Simulation summary

Within r2SCAN+rVV10, Ga_Co in V₆MnCo (P4/mmm, No. 123) (1-in-4 replacement) is found to have a density of states N(E) averaged over approximately EF ± 0.4 eV of 0.933 states/eV per atom. La₈As₃P₃N (R3̄m, No. 166) was studied in HSE, where its density of states N(E) averaged over approximately EF ± 0.4 eV equals 0.489 states/eV per atom. A neutral La-on-Ga antisite (4-fold site) in La2Ni4InGa3 (P-4m2) (30-atom cell) was studied in r²SCAN, where its density of states N(E) averaged over approximately EF ± 0.4 eV equals 0.712 states/eV per atom. Hf substituting for Ta (site 2 of 3) in ZrTaC2 (P3m1) (1 in 9) was studied in r2SCAN+SOC, where its density of states N(E) averaged over approximately EF ± 0.4 eV equals 0.245 states/eV per atom. Within HSE, Co substituting for Ni in Pd3Ni3In14 (R3m) (1 in 6) is found to have a density of states N(E) averaged over approximately EF ± 0.4 eV of 0.233 states/eV per atom. Y₃ScGe₈ (C222, No. 21) was studied in r2SCAN+SOC, where its density of states N(E) averaged over approximately EF ± 0.4 eV equals 0.358 states/eV per atom. Cd_Pd (next to 6 Al and 7 Pd) in Pd₅Al₃ (Pbam, No. 55) (dopant: Cd, 10%) was studied in r2SCAN-L, where its density of states N(E) averaged over approximately EF ± 0.4 eV equals 0.353 states/eV per atom. Within DFT-LDA, Vac_Nb⁰ in Nb₄NiGa (P4/mcc, No. 124) (supercell of 24 atoms) is found to have a density of states N(E) averaged over approximately EF ± 0.4 eV of 0.952 states/eV per atom.